Simulation summary

crystal & space group & system & functional & result \\
\hline
BaFe(SO4)2 & P-1 & - & HSE06 & calculated smallest direct gap 4.23 eV \\
Cs2K2TiO4 & I-42m & - & r2SCAN+rVV10 & hole eff. mass (ab plane) 7.7 mₑ; c-axis hole effective mass 6.4 mₑ \\
K2BaNb2O7 & I4/mmm & - & r2SCAN & energy spacing of the two uppermost valence bands 0.00 eV \\
Li4PtRhO6 & C2 & - & r2SCAN & cell volume per atom 9.1 Å^3/atom \\
GeOCl2 & Pnna & - & r2SCAN+rVV10 & hole effective mass along [100] 7.7 mₑ; hole effective mass along the b axis 9.2 mₑ; c-axis hole effective mass 25 mₑ \\
Ti2VIr & P4/mmm & - & r2SCAN & average imaginary part of the interband relative permittivity (800–2500 nm) 40 \\
Sr2Pt3AgAs4 & P-4m2 & - & r2SCAN & number of electrons in occupied 4p states per As atom 3.8; occupied As 4p band center relative to the Fermi level -3.82 eV \\
CsBaCuBr4 & P21/m & - & r2SCAN+rVV10 & cell volume per atom 33.0 Å^3/atom \\
TlAl(CO3)2 & R-3 & - & HSE06 & calculated smallest direct gap 5.54 eV; calculated E_gap with SO coupling 5.14 eV; calculated minimum direct band gap with spin-orbit coupling 5.31 eV \\
Ta2NiSe6 & C2/m & - & r2SCAN+rVV10 & rigidity modulus 19.9 GPa; Young's modulus of elasticity 51.4 GPa; Poisson's ratio ν 0.29; D_calc 7.55 g/cm³; bulk modulus B 31.6 GPa; universal anisotropy 6.1 \\
Ni12Sn3Si & P4/mmm & 119Sn Mössbauer spectrum & r2SCAN & mean isomer shift δ with respect to CaSnO3 or SnO2 1.42 mm/s \\
AcNBr & C2/m & - & r2SCAN+rVV10 & average net Bader charge per Ac atom 2.01 e; average net Bader charge per N atom -1.27 e; average net Bader charge per Br atom -0.75 e \\
DyPdTl & P-62m & - & r2SCAN & reflectance (λ = 450 nm) 45 %; reflectance (λ = 550 nm) 54 %; reflectance (λ = 633 nm) 50 %; reflectance (λ = 650 nm) 49 % \\
PaBr5 & P2_1/c & - & r2SCAN+rVV10 shifted to the HSE06 gap & n∞ 2.02; clamped-ion dielectric permittivity ε(∞) 4.08; n at 589 nm 2.13; Δn(λ → ∞) 0.082; refractive-index anisotropy at 589 nm 0.099; Abbe value 11 \\
LiMgIrH6 & P-43m & - & r2SCAN & distance between the nearest iridium and hydrogen atoms 1.65 Å; distance between the nearest magnesium and hydrogen atoms 2.33 Å; distance between the nearest lithium and hydrogen atoms 2.34 Å \\
AgPdTe & P4/nmm & - & r2SCAN & hyperbolic window width 0.00 eV; average imaginary part of the interband relative permittivity (800–2500 nm) 16 \\
Sr2LaCu9 & R-3m & - & r2SCAN & bare intraband plasma frequency ħω_p 3.45 eV; unscreened plasma energy (minimum over polarisation directions) 3.36 eV; energy of the lowest-lying plasmon 10.76 eV; localised surface plasmon Q factor (−ε1/ε2) for 633 nm light 0.60; solar absorptance at zero transmittance 34 %; T_vis of a 10 nm film 35 % \\
Ag12ZnAl6 & R-3 & - & r2SCAN & ε2 at 3 eV excluding the intraband (Drude) term 8.8; ε2 at 5 eV excluding the intraband (Drude) term 4.0 \\
HgBeSe2 & I-42d & - & r2SCAN & rigidity modulus 29.4 GPa; Young's modulus of elasticity 76.4 GPa; Poisson's ratio ν 0.30; D_calc 6.82 g/cm³; bulk modulus B 63.1 GPa; universal anisotropy 0.66 \\
SrCu4Al6 & P-6m2 & - & r2SCAN & number of electrons in occupied 3d states per Cu atom 9.7; occupied Cu 3d band center relative to the Fermi level -3.95 eV; number of electrons in occupied 3p states per Al atom 2.4; occupied Al 3p band center relative to the Fermi level -3.72 eV \\
Ca4RhIr & C2/c & - & r2SCAN & real part of the relative permittivity at 633 nm -1.7; imaginary part of the dielectric function at 633 nm 13 \\
CaZnGe & Pnma & - & r2SCAN & zz component of the Ca electric-field-gradient tensor in its principal axis system 0.67 ×10²¹ V/m²; EFG asymmetry (Ca) 0.52; unsigned quadrupole coupling constant (QCC) of Ca 0.658 MHz; highest Ca NQR frequency 0.137 MHz; zz component of the Zn electric-field-gradient tensor in its principal axis system 3.30 ×10²¹ V/m²; EFG asymmetry (Zn) 0.01 \\
Pt2ZrIn & Pmmn & - & r2SCAN & unsigned quadrupole coupling constant (QCC) of In 99.4 MHz; highest In NQR frequency 16.5 MHz \\
Na2Cd2F7 & Cmmm & - & r2SCAN & PDOS(EF) of cadmium 4d orbitals per eV per atom of Cd 0.51; PDOS(EF) of fluorine 2p orbitals per eV per atom of F 0.90 \\
LaYCo2Si4 & Amm2 & - & r2SCAN & average volume of lanthanum atoms by Bader partitioning 20.0 Å3; average volume of yttrium atoms by Bader partitioning 15.0 Å3; average volume of cobalt atoms by Bader partitioning 14.8 Å3; average volume of silicon atoms by Bader partitioning 17.9 Å3 \\
BaMnRhO6 & P312 & - & r2SCAN & unsigned quadrupole coupling constant (QCC) of Mn 8.59 MHz; highest Mn NQR frequency 2.58 MHz; zz component of the Rh electric-field-gradient tensor in its principal axis system 4.33 ×10²¹ V/m²; EFG asymmetry (Rh) 0.00; zz component of the O electric-field-gradient tensor in its principal axis system 5.28 ×10²¹ V/m²; EFG asymmetry (O) 0.65 \\
Ni6Cu5Zn & Immm & - & r2SCAN & average net Bader charge per Ni atom -0.07 e; average net Bader charge per Cu atom 0.02 e; average net Bader charge per Zn atom 0.30 e \\
C12H20MgN2 & P-1 & - & r2SCAN+rVV10 & mh* at 24° from [1−11] 6.6 mₑ; mh* at 20° from [1−1−1] 16 mₑ \\
FeNi9Pt2 & P4/mmm & - & r2SCAN & cell volume per atom 11.5 Å^3/atom \\
Pu2Ru2CP2 & C2/m & - & r2SCAN & occupied C 2p band center relative to the Fermi level -4.42 eV; number of electrons in occupied 3p states per P atom 3.3; occupied P 3p band center relative to the Fermi level -4.34 eV \\
6H-Ba4Sb2O9 & - & - & r2SCAN & distance between the nearest antimony and oxygen atoms 1.91 Å; distance between the nearest barium and oxygen atoms 2.58 Å \\
YAg2Au8 & C2/m & - & r2SCAN & lightness (L*) 85; redness (a*) -1; b* coordinate in CIELAB colour space 16; C* 16 \\